DFT results

Task: estimate the RPBE ΔSCF on r²SCAN+rVV10 geometries result for a surface W atom (bonded to 10 W, and to C of the adsorbate; level with the adsorbate-free surface's top heavy atom; one of 2 alike) beside reacted AlMe3 (split into CH3Al (on W) and 2 × CH3 (on W)) on clean W(110) (coverage 0.88 × 10¹⁴ cm⁻²) (remark: its lab check passed, but had no case like this; other products may be lower).
Answer: tungsten 4f7/2 electron binding energy below the Fermi level after calibration against a single experimental peak 31.21 eV and W 4f7/2 CLS relative to the substrate component -0.18 eV